DFT results

1. AlAs4BIn2 (Amm2): PET-OMAD-S (machine-learned potential) elastic Debye temperature θ_D 295.3 K